Calculated properties

PBEsol run on Ge2Ni2Sc (space group I4/mmm, No. 139), Hf_Sc defect, 1 out of 5 finished: electronic DOS in a window of about ±0.4 eV centered on the Fermi energy = 0.698 states/eV per atom
PBEsol run on Ni5Pt6Si (space group C2/m, No. 12), Fe_Ni defect (site 3 of 3), 1 out of 15 (remark: doubtful) finished: electronic DOS in a window of about ±0.4 eV centered on the Fermi energy = 1.237 states/eV per atom, total spin magnetic moment of the cell = 14.09 μB
r2SCAN run on Rh3W (space group P6_3/mmc, No. 194), Ga_W defect, dopant: Ga, 8.33% finished: electronic DOS in a window of about ±0.4 eV centered on the Fermi energy = 0.665 states/eV per atom
SOGGA11 run on Cu2GaLaSn (space group P4/nmm, No. 129), Ga_Sn^{0} defect, supercell size: 30 atoms finished: electronic DOS in a window of about ±0.4 eV centered on the Fermi energy = 0.474 states/eV per atom
r2SCAN+rVV10 run on FePd6Zn5 (space group C2/m) finished: electronic DOS in a window of about ±0.4 eV centered on the Fermi energy = 0.343 states/eV per atom, spin polarisation in the vicinity of the Fermi level = -33.71 %, maximum spin magnetic moment on a single atom = 3.384 μB
PBEsol run on Ba4In4As3P (space group Pm) finished: electronic DOS in a window of about ±0.4 eV centered on the Fermi energy = 0.220 states/eV per atom, mixing enthalpy with respect to Pnma BaInP and Pnma BaInAs = 1.260 meV atom⁻¹
LDA run on Bi2Te3-type In2Te3 (space group R-3m), Au substituting for In, 12.5% Au finished: electronic DOS in a window of about ±0.4 eV centered on the Fermi energy = 0.418 states/eV per atom
HSE03 run on NiSi (space group Pmmn, No. 59), Sn_Si defect, 1 out of 16 (remark: doubtful: the cells may differ in a second way, such as a distortion that only some of them made, so their differences needn't come from the stated change) finished: electronic DOS in a window of about ±0.4 eV centered on the Fermi energy = 0.242 states/eV per atom
vdW-DF3-opt1 run on LaNi2Si2 (space group P4/nmm, No. 129), Si_Ni^{0} defect (4-fold site), supercell size: 30 atoms finished: electronic DOS in a window of about ±0.4 eV centered on the Fermi energy = 0.525 states/eV per atom
PBEsol run on Hf4Ir3Zn (space group I4/mmm, No. 139) finished: electronic DOS in a window of about ±0.4 eV centered on the Fermi energy = 0.606 states/eV per atom
HSE06 run on Ni3Si2Zn (space group P6/mmm, No. 191), V_Si^{0} defect, supercell size: 36 atoms finished: electronic DOS in a window of about ±0.4 eV centered on the Fermi energy = 0.319 states/eV per atom
HSE06 run on Al2CuPt2Ti (space group P2/m, No. 10), Ag_Pt defect (12-fold site), 1 out of 12 finished: electronic DOS in a window of about ±0.4 eV centered on the Fermi energy = 0.304 states/eV per atom